Computed values

Q: What does r²SCAN give for Li₂ErSbS₄ (P2/m, #10)?
A: The hole effective mass at 13° from the c axis is 0.19 m_0, the effective hole mass along a direction tilted 13° from the normal to the b–c plane is 0.72 m_0 and the hole mass along the b-axis is 0.98 m_0.

Task: estimate the r2SCAN+U result for ScTiV₂O₆ (R3, #146).
Answer: Sc 3d orbital occupancy per atom 1.2, VBM-referenced center of mass of the occupied Sc 3d partial DOS -5.28 eV, Ti 3d orbital occupancy per atom 1.9, VBM-referenced center of mass of the occupied Ti 3d partial DOS -5.50 eV, V 3d orbital occupancy per atom 3.3 and VBM-referenced center of mass of the occupied V 3d partial DOS -2.16 eV

Task: estimate the r2SCAN+rVV10 result for Rb₃Sc₃PaS₈ (R-3m, #166).
Answer: computed minimum direct energy gap 0.13 eV and computed band-gap energy (incl. SOC) 0.00 eV

Q: What does r²SCAN give for MoAl5 (P6322)?
A: The plasma energy is 3.82 eV, the √⟨v_F²⟩ is 7.29 ×10⁵ m/s, the ρ0λ product is 25.4 ×10⁻¹⁶ Ω m², the lowest free-carrier plasma energy is 3.73 eV, the ωp,max is 3.86 eV and the ρλ product along the best axis is 24.3 ×10⁻¹⁶ Ω m².

Task: estimate the r²SCAN result for TaAuZn (P4/nmm, #129).
Answer: CIE 1976 lightness 83, redness (a*) -2, CIE 1976 b* coordinate 6 and C* (CIELAB color) 6

Q: What does r2SCAN+rVV10 give for K3CeU2S6 (C2/m)?
A: The average Bader volume per K atom is 21.0 Å³, the average Bader volume per Ce atom is 20.9 Å³, the average Bader volume per U atom is 21.6 Å³ and the average Bader volume per S atom is 33.4 Å³.

Q: What does r²SCAN give for La₂ZrAu₃Al₄ (P-4m2, #115)?
A: The volume per atom is 21.6 Å^3/atom.

Task: estimate the r²SCAN result for GdWO4Br (P-1).
Answer: computed minimum direct energy gap 3.04 eV and computed band-gap energy (incl. SOC) 2.83 eV

Task: estimate the r2SCAN shifted to the HSE06 gap result for CsPmCr2O8 (P-3m1).
Answer: n∞ 1.85, ε_inf 3.43, n(589 nm) 1.92, optical anisotropy Δn in the long-wavelength limit 0.029, refractive-index anisotropy at 589 nm 0.025 and Abbe no. 17

Q: What does r2SCAN+rVV10 give for CuZrTe₂ (P2₁/m, #11)?
A: The ρλ product along the least favorable axis is 90.3 ×10⁻¹⁶ Ω m².

Task: estimate the r²SCAN result for V₃MoMn₄ (Pmmm, #47).
Answer: volume per atom 13.7 Å^3/atom

Q: What does r²SCAN give for Y₄Ag₃Al (Pmm2, #25)?
A: The volume per atom is 24.7 Å^3/atom.

Q: What does r2SCAN+rVV10 give for SnSiSe3 (P-31m)?
A: The tin 5s density of states at the Fermi energy per eV per tin atom is 0.52, the tin 5p density of states at the Fermi energy per eV per tin atom is 0.042, the silicon 3p density of states at the Fermi energy per eV per silicon atom is 0.027 and the selenium 4p density of states at the Fermi energy per eV per selenium atom is 0.42.

Task: estimate the r²SCAN result for Ce₃Tl₅ (Cmcm, #63).
Answer: plasma energy 2.15 eV, √⟨v_F²⟩ 2.80 ×10⁵ m/s, ρ0λ product 31.7 ×10⁻¹⁶ Ω m², lowest free-carrier plasma energy 1.91 eV, ωp,max 2.35 eV and ρλ product along the best axis 27.2 ×10⁻¹⁶ Ω m²

Q: What does r2SCAN+rVV10 shifted to the HSE06 gap give for U(PO₄)F₂ (Pmmn, #59)?
A: The n∞ is 1.62, the ε_inf is 2.62, the n(589 nm) is 1.64, the optical anisotropy Δn in the long-wavelength limit is 0.010, the refractive-index anisotropy at 589 nm is 0.012 and the Abbe no. is 43.

Task: estimate the r²SCAN result for Ti₅Co₄Ga (P4/mmm, #123).
Answer: unscreened Drude plasma energy 2.80 eV, minimum unscreened ħω_p over polarizations 1.87 eV, lowest plasmon frequency 15.72 eV, αs (opaque sample) 48 %, luminous transmittance T_lum for a 10 nm thin film 20 % and width of the energy range where the principal components of Re ε differ in sign 0.00 eV

Task: estimate the r²SCAN result for W₂Si (Fddd, #70).
Answer: imaginary part of the interband dielectric function at 3 eV 18 and imaginary part of the interband dielectric function at 5 eV 11

Task: estimate the r²SCAN result for EuRu₂GeAs (I4mm, #107).
Answer: average net Bader charge per Eu atom 1.41 e, average net Bader charge per Ru atom -0.43 e, average net Bader charge per Ge atom -0.10 e and average net Bader charge per As atom -0.46 e

Q: What does r²SCAN give for Ag₇Au₃Al (P3m1, #156)?
A: The ΔEf is -0.02 eV/atom.

Q: What does r2SCAN+rVV10 give for C₂₂H₂₇Cl₂NSn (C2, #5)?
A: The NN H–C separation is 1.08 Å, the shortest C–C distance is 1.39 Å, the NN N–C separation is 1.49 Å, the NN Sn–C separation is 2.15 Å and the NN H–Cl separation is 2.55 Å.

Q: What does r²SCAN give for ScHfB₄ (P6/mmm, #191)?
A: The unscreened Drude plasma energy is 5.50 eV, the minimum unscreened ħω_p over polarizations is 5.42 eV, the lowest plasmon frequency is 1.43 eV, the width of the transparency window above the plasmon is 0.00 eV, the αs (opaque sample) is 50 % and the luminous transmittance T_lum for a 10 nm thin film is 34 %.

Q: What does r²SCAN give for BaMnRuAs₂ (I-4m2, #119)?
A: The ΔEf is -0.78 eV/atom.

Q: What does r²SCAN give for La₂EuS₄ (I-42d, #122)?
A: The saturation magnetization is 0.49 T.

Q: What does r²SCAN give for AuZnGa₄ (P222, #16)?
A: The unscreened Drude plasma energy is 5.59 eV, the minimum unscreened ħω_p over polarizations is 5.32 eV, the lowest plasmon frequency is 13.50 eV, the plasmonic quality factor −ε1/ε2 at 633 nm is 1.2, the αs (opaque sample) is 18 % and the luminous transmittance T_lum for a 10 nm thin film is 11 %.